DFT results

Formula; System; Method; Remark; Result
stepped Si(001)-2x1:H surface, SB steps, no rebonding at the edge; "reaction AsH3(g) + H* → AsH2* + H2(g) (exchange with a surface group; the two bonds swap partners) at a surface Si atom at a step's edge, in-plane supercell area 4.73 nm²"; transition-state theory on RPBE//r²SCAN+rVV10; not checked against measurements; "log rate (base 10, s⁻¹ per free site) with the gas at 1 Torr as the initial state, at 400 °C -14.0; log rate (base 10, s⁻¹ per free site) with the gas at 1 Torr as the initial state, at 600 °C -10.1; log rate (base 10, s⁻¹ per free site) with the gas at 1 Torr as the initial state, at 800 °C -7.5; log rate (base 10, s⁻¹ per free site) with the gas at 1 Torr as the initial state, at 1000 °C -5.8"
α-cristobalite SiO2(101) terminated by 4.9 non-geminal single silanol groups per nm²; "reaction O-GaEt2* + NH3 → O-GaEt(NH2)* + C2H6 (co-reactant's ligand exchange; following O-H* + GaEt3 → O-GaEt2* + C2H6; the grafted Ga is bonded to one O and one OH of the surface), in-plane supercell area 1.63 nm²"; transition-state theory on RPBE//r²SCAN+rVV10; r2SCAN+rVV10 missed its lab check on barriers; "log rate (base 10, s⁻¹ per free site) with the gas at 1 Torr as the initial state, at 200 °C -4.6; log rate (base 10, s⁻¹ per free site) with the gas at 1 Torr as the initial state, at 300 °C -3.5; log rate (base 10, s⁻¹ per free site) with the gas at 1 Torr as the initial state, at 400 °C -2.7; log k (base 10, s⁻¹) referenced to the adsorbed state, T = 100 °C -4.7; log k (base 10, s⁻¹) referenced to the adsorbed state, T = 200 °C -1.2; log k (base 10, s⁻¹) referenced to the adsorbed state, T = 300 °C 1.1"
unpassivated, adsorbate-free Si(001) surface, 2×1; "reaction C2H2(g) → C2H2* (addition to dangling bonds; one C atom bonds to each site) at neighbouring atoms of two dimers in one row (bare Ge and bare Ge), in-plane supercell area 2.36 nm²"; transition-state theory on HSE06-D3(BJ)//r²SCAN+rVV10; "r2SCAN+rVV10 missed its lab check on barriers; a state with two lone dangling bonds may have a lower, spin-polarized form"; "log rate (base 10, s⁻¹ per free site) with the gas at 1 Torr as the initial state, at 400 °C 4.3; log rate (base 10, s⁻¹ per free site) with the gas at 1 Torr as the initial state, at 600 °C 3.9; log rate (base 10, s⁻¹ per free site) with the gas at 1 Torr as the initial state, at 800 °C 3.7; log rate (base 10, s⁻¹ per free site) with the gas at 1 Torr as the initial state, at 1000 °C 3.6; log k (base 10, s⁻¹) referenced to the adsorbed state, T = 400 °C 9.4; log k (base 10, s⁻¹) referenced to the adsorbed state, T = 600 °C 10.0"
clean GaAs(110) surface; "reaction Zn(CH3)2(g) → ZnCH3* + CH3* (dissociative adsorption; ZnCH3 goes to the As atom and CH3 to the Ga atom) at two top atoms that surface each other across a trough (bare Ga and bare As), in-plane supercell area 1.35 nm²"; transition-state theory on ωB97M-V//r²SCAN+rVV10; r2SCAN+rVV10 missed its lab check on barriers; "log rate (base 10, s⁻¹ per free site) with the gas at 1 Torr as the initial state, at 700 °C 4.5; log k (base 10, s⁻¹) referenced to the adsorbed state, T = 400 °C 11.8; log k (base 10, s⁻¹) referenced to the adsorbed state, T = 550 °C 11.9; log k (base 10, s⁻¹) referenced to the adsorbed state, T = 700 °C 12.0"
surface-fluorinated monoclinic HfO2(-111) (F coverage: 18.3 atoms/nm²); ligand transfer F* + NbCl5 → Cl* + NbFCl4, which hands Cl to a top Hf atom (originally bonded to 5 F and 3 O), 1.31 nm² slab cell; transition-state theory on r²SCAN+rVV10; "this method missed its lab check on barriers; a higher saddle may lie on the way; the products lie above the transition state; the starting site has a lower form; the surface is metastable, as it has a lower form"; "lg(r/s⁻¹) per free surface site at 150 °C, starting from the gas at a pressure of 1 Torr -0.4; lg(r/s⁻¹) per free surface site at 250 °C, starting from the gas at a pressure of 1 Torr -0.5; lg(r/s⁻¹) per free surface site at 350 °C, starting from the gas at a pressure of 1 Torr -0.5; common logarithm of the elementary-step rate constant in s⁻¹ at 150 °C, referenced to the adsorbed state 3.6; common logarithm of the elementary-step rate constant in s⁻¹ at 250 °C, referenced to the adsorbed state 5.2; common logarithm of the elementary-step rate constant in s⁻¹ at 350 °C, referenced to the adsorbed state 6.3"
GaN(0001)-(2×2)-Ga_ad, clean surface; "reaction NH3(g) → NH2* + H* (dissociative adsorption; NH2 goes to the Ga rest atom and H to the Ga adatom) at an adatom and the nearest rest atom (bare Ga and bare Ga), in-plane supercell area 1.05 nm²"; transition-state theory on rev-vdW-DF2//r²SCAN+rVV10; r2SCAN+rVV10 missed its lab check on barriers; "log rate (base 10, s⁻¹ per free site) with the gas at 1 Torr as the initial state, at 700 °C 4.8; log rate (base 10, s⁻¹ per free site) with the gas at 1 Torr as the initial state, at 900 °C 4.4; log rate (base 10, s⁻¹ per free site) with the gas at 1 Torr as the initial state, at 1100 °C 4.2; log k (base 10, s⁻¹) referenced to the adsorbed state, T = 700 °C 7.5; log k (base 10, s⁻¹) referenced to the adsorbed state, T = 900 °C 8.4; log k (base 10, s⁻¹) referenced to the adsorbed state, T = 1100 °C 9.1"
(2×1) Ge(100) with one bromine atom chemisorbed on each atom of the surface dimers; "etch step (*Ge)2GeBr2 + HBr(g) → (*Ge)GeBr3 + *GeH (HBr breaking the Ge-Ge back bond; once the site has reacted with 1 Br2), A_cell = 1.28 nm²"; transition-state theory on r²SCAN+rVV10; "this method missed its lab check on barriers; includes the strain of a crowded layer; one ligand starts as a bridge to another atom; other bonds change too"; "log10 of the rate of passage through the TS in s⁻¹ per free site from the gas-phase reactant at 1 Torr and 25 °C -29.4; log10 of the rate of passage through the TS in s⁻¹ per free site from the gas-phase reactant at 1 Torr and 250 °C -15.7; log10 of the rate of passage through the TS in s⁻¹ per free site from the gas-phase reactant at 1 Torr and 600 °C -8.3; decadic logarithm of the barrier-crossing rate constant in s⁻¹ from the adsorbed state at 25 °C -23.2; decadic logarithm of the barrier-crossing rate constant in s⁻¹ from the adsorbed state at 250 °C -8.4"
otherwise H-terminated 4H-SiC(000-1) with bilayer steps; "reaction SiCl4(g) → SiCl3* + Cl* (dissociative adsorption; SiCl3 goes to the C atom and Cl to the Si atom) at an atom of a step's edge and the lower terrace's nearest (bare Si and bare C), in-plane supercell area 2.62 nm²"; transition-state theory on HSE06-D3(BJ)//r²SCAN+rVV10; r2SCAN+rVV10 missed its lab check on barriers; "log rate (base 10, s⁻¹ per free site) with the gas at 1 Torr as the initial state, at 1100 °C 1.9; log rate (base 10, s⁻¹ per free site) with the gas at 1 Torr as the initial state, at 1350 °C 1.8; log rate (base 10, s⁻¹ per free site) with the gas at 1 Torr as the initial state, at 1600 °C 1.8; log k (base 10, s⁻¹) referenced to the adsorbed state, T = 1100 °C 10.1; log k (base 10, s⁻¹) referenced to the adsorbed state, T = 1350 °C 10.3; log k (base 10, s⁻¹) referenced to the adsorbed state, T = 1600 °C 10.4"
β-Si3N4(0001) with surface group densities of 6.0 nm⁻² for NH2 and 6.0 nm⁻² for NH; "etch step (*N)2(*NH)SiF + H2O(g) → (*N)2SiF(OH)···*NH2 (H2O adding across the Si-N back bond (to *NH); biaxially strained by -2%), A_cell = 1.44 nm²"; transition-state theory on rev-vdW-DF2//r²SCAN+rVV10; r2SCAN+rVV10 missed its lab check on barriers; "log10 of the rate of passage through the TS in s⁻¹ per free site from the gas-phase reactant at 1 Torr and 25 °C -20.1; log10 of the rate of passage through the TS in s⁻¹ per free site from the gas-phase reactant at 1 Torr and 250 °C -10.8; log10 of the rate of passage through the TS in s⁻¹ per free site from the gas-phase reactant at 1 Torr and 600 °C -5.8; decadic logarithm of the barrier-crossing rate constant in s⁻¹ from the adsorbed state at 25 °C -16.7; decadic logarithm of the barrier-crossing rate constant in s⁻¹ from the adsorbed state at 250 °C -4.9; decadic logarithm of the barrier-crossing rate constant in s⁻¹ from the adsorbed state at 600 °C 1.3"
bare anatase TiO2(101); etch step CCl4(g) → CCl3 (near the surface, with no covalent bond to it) + Cl (on 1 Ti), where the CCl3 is held as a cation (CCl4 breaking its C-Cl bond), 1.16 nm² cell; transition-state theory on r²SCAN+rVV10; "not checked against measurements; the saddle may be that of another motion"; "lg(r/s⁻¹) per free surface site at 25 °C, starting from the gas at a pressure of 1 Torr -9.6; lg(r/s⁻¹) per free surface site at 250 °C, starting from the gas at a pressure of 1 Torr -4.5; lg(r/s⁻¹) per free surface site at 600 °C, starting from the gas at a pressure of 1 Torr -1.6; common logarithm of the elementary-step rate constant in s⁻¹ at 25 °C, referenced to the adsorbed state -7.8; common logarithm of the elementary-step rate constant in s⁻¹ at 250 °C, referenced to the adsorbed state 1.2; common logarithm of the elementary-step rate constant in s⁻¹ at 600 °C, referenced to the adsorbed state 6.0"
amorphous-state HfF4; ligand transfer F* + SiCl2(CH3)2 → Cl* + SiFCl(CH3)2, which hands Cl to a top Hf atom (originally bonded to 6 F), 1.39 nm² slab cell; transition-state theory on ωB97M-V//r²SCAN+rVV10; "r2SCAN+rVV10 missed its lab check on barriers; one site of one small amorphous model"; "lg(r/s⁻¹) per free surface site at 150 °C, starting from the gas at a pressure of 1 Torr 0.3; lg(r/s⁻¹) per free surface site at 250 °C, starting from the gas at a pressure of 1 Torr 0.2; lg(r/s⁻¹) per free surface site at 350 °C, starting from the gas at a pressure of 1 Torr 0.2; common logarithm of the elementary-step rate constant in s⁻¹ at 150 °C, referenced to the adsorbed state 4.7; common logarithm of the elementary-step rate constant in s⁻¹ at 250 °C, referenced to the adsorbed state 6.2; common logarithm of the elementary-step rate constant in s⁻¹ at 350 °C, referenced to the adsorbed state 7.1"
H/Si(001)-(2×1), H-covered everywhere but the reaction site; "reaction Si2H6(g) → SiH3* + SiH3* (dissociative adsorption; SiH3 goes to the As atom and SiH3 to the Si atom) at the two atoms of one dimer (bare Si and bare As), in-plane supercell area 2.36 nm²"; transition-state theory on rev-vdW-DF2//r²SCAN+rVV10; r2SCAN+rVV10 missed its lab check on barriers; "log rate (base 10, s⁻¹ per free site) with the gas at 1 Torr as the initial state, at 400 °C 1.3; log rate (base 10, s⁻¹ per free site) with the gas at 1 Torr as the initial state, at 600 °C 1.7; log rate (base 10, s⁻¹ per free site) with the gas at 1 Torr as the initial state, at 800 °C 1.9; log rate (base 10, s⁻¹ per free site) with the gas at 1 Torr as the initial state, at 1000 °C 2.1; log k (base 10, s⁻¹) referenced to the adsorbed state, T = 400 °C 9.3; log k (base 10, s⁻¹) referenced to the adsorbed state, T = 600 °C 10.0"